At the HSE06 on r²SCAN geometries level, a Zn atom (bonded to 4 O; 3.74 Å from the defect) at an O vacancy (charge +2; the missing O was bonded to 1 In and 2 Zn; nearest metals Zn at 1.9 Å, Zn at 2.3 Å, In at 2.4 Å, Zn at 3.3 Å and In at 3.3 Å) in amorphous InGaZnO₄ quenched at 270 K/ps (remark: such values missed their lab check; a learned potential made the glass) shows a ⁶⁷Zn quadrupolar coupling constant C_Q of -22.1 MHz.